First-principles data

formula & space group & theory & result \\
\hline
LaZrF7 & P21 & DFT-r2SCAN & average electron effective mass 6.10 m0 \\
HgGeSb2 & I-42d & r2SCAN+rVV10 & formation energy per atom 0.10 eV atom⁻¹ \\
Ca3IrGe3 & Cmcm & DFT-r2SCAN & shortest Ir–Ge bond length 2.54 Å; shortest Ge–Ge distance 2.63 Å; shortest Ca–Ge bond length 3.02 Å \\
MnGeO$_{2}$ & P2$_{1}$, No. 4 & r2SCAN+U+rVV10 & effective mass of holes at 4° to the a-axis 1.2 m0; hole eff. mass (b direction) 1.3 m0; hole effective mass at 4° from the normal to the ab plane 3.6 m0 \\
Ba$_{2}$CrO$_{3}$F & P4/nmm, No. 129 & r2SCAN+U shifted to the HSE06 gap & RI (long-wavelength limit) 1.94; high-frequency dielectric constant 3.76; index of refraction n for 589 nm light 1.98; zero-frequency electronic birefringence Δn(0) 0.002; Δn at 589 nm 0.003; constringence 33 \\
C10H16Br2N2O2S & P-1 & DFT-r2SCAN & band gap E$_{g}$ neglecting spin-orbit coupling (r2SCAN) 3.88 eV \\
TiNbB$_{2}$ & Amm2, No. 38 & DFT-r2SCAN & 3d orbital population per Ti atom (occupied states) 2.8; Ti 3d-band center vs. E$_{F}$ (occupied states) -1.86 eV; 4d orbital population per Nb atom (occupied states) 4.1; Nb 4d-band center vs. E$_{F}$ (occupied states) -2.55 eV; 2p orbital population per B atom (occupied states) 2.6; B 2p-band center vs. E$_{F}$ (occupied states) -3.67 eV \\
ZrPdCuZn & F$\bar{4}$3m, No. 216 & DFT-r2SCAN & ratio of absorption cross-section to particle volume for a small sphere suspended in water at wavelengths of 400 to 700 nm 17 μm²/μm³; ratio of absorption cross-section to particle volume for a small sphere suspended in water at wavelengths of 700 to 1350 nm 8.3 μm²/μm³ \\